an unsupported 6-cation-layer ZrO2 (100) slab cleaved from the monoclinic P21/c phase (with 2 × (O replaced by 2 F) on each face per 28 Å² cell) was studied in r2SCAN+rVV10 (remark: not checked against measurements), where its cation interlayer relaxation Δd_1,2 vs. bulk (counted from the surface inward, top and bottom averaged) equals 11.8 %, its cation interlayer relaxation Δd_2,3 vs. bulk (counted from the surface inward, top and bottom averaged) equals -1.3 % and its cation interlayer relaxation Δd_3,4 vs. bulk (counted from the surface inward, top and bottom averaged) equals 2.6 %. Within r2SCAN+rVV10, a slab model of the orthorhombic Pca21 HfO2 (100) surface (free-standing, 6 cation layers) (polar axis c, with 1 HCl taken up on each face per 25 Å² cell) (remark: not checked against measurements) is found to have a cation interlayer relaxation Δd_1,2 vs. bulk (counted from the surface inward, top and bottom averaged) of 0.6 %, a cation interlayer relaxation Δd_2,3 vs. bulk (counted from the surface inward, top and bottom averaged) of 0.5 % and a cation interlayer relaxation Δd_3,4 vs. bulk (counted from the surface inward, top and bottom averaged) of 0.3 %. Within r2SCAN+rVV10, a slab model of the orthorhombic Pca21 Hf0.5Zr0.5O2 (110) surface (free-standing, 4 cation layers) (polar axis c, Hf and Zr in alternate planes, bare) (remark: this method missed its lab check) is found to have a cation interlayer relaxation Δd_1,2 vs. bulk (counted from the surface inward, top and bottom averaged) of -22.9 % and a cation interlayer relaxation Δd_2,3 vs. bulk (counted from the surface inward, top and bottom averaged) of 15.8 %.